orthorhombic HfNi4AsP (Cmmm, No. 65) was studied in r2SCAN meta-GGA, where its mean distance from P to its 6 nearest neighbours equals 2.238 Å.